Simulation summary

crystal	space group	case	observed	theory	remark	calculated band gap E_g [eV]
monoclinic diarsenic triselenide	-	-	band gap 1.85 eV	an optimally tuned hybrid with spin-orbit coupling	-	2.22
anti-Ruddlesden-Popper Sr4Sb2O	-	-	-	hybrid DFT (HSE06)	-	1.56
CaSb2Te4	R-3m	-	-	hybrid DFT (HSE06)	-	0.87
Nb53Cu	Pm-3m	no spin	-	DFT (r2SCAN)	-	0.00
calcite-type scandium orthoborate	-	-	-	GW (G₀W₀@r2SCAN)	-	7.60
Cs2SiS3	C2/m	-	-	r2SCAN+rVV10	-	3.40
NdGaTe2	Pmc21	-	-	hybrid DFT (HSE06)	4f levels left out	0.00
CdZn2S3	Cmc21	-	-	DD-RSH-CAM with spin-orbit coupling	-	3.55
Mg3In2O6	Pmc21	-	-	hybrid DFT (HSE06)	-	3.65
Sc3Rh3SiP2	P-62m	-	-	DFT (r2SCAN)	-	0.00
Y36CrW5O72	P-1	-	-	hybrid DFT (HSE06)	-	2.07
Mg4InAl3Cr4S16	P2/m	-	-	hybrid DFT (HSE06)	-	2.63
Sn16Sb(BF4)7F28	Cm	-	-	hybrid DFT (HSE06)	-	4.65
RbTlHfSe3	P21/m	-	-	r2SCAN+rVV10	-	1.26
TaIrZn	Cmcm	-	-	DFT (r2SCAN)	-	0.00
ScTe5	Cmcm	-	-	r2SCAN+rVV10	-	0.00